DFT results

Crystal & Space group & Case & Method & a-axis lattice constant [angstrom] & Cell length c [angstrom] & Crystallographic density D$_x$ [g/cm3] & Average distance from each atom to its closest neighbor [angstrom] & Distance from strontium to the closest atom in its first coordination shell [angstrom] & First-shell Sr bond distance (max.) [angstrom] \\
\hline
SrTi2ZrO6 & P4/mmm & at 12 GPa & PBEsol & 3.786 & 7.524 & 5.705 & 2.027 & 2.677 & 2.807 \\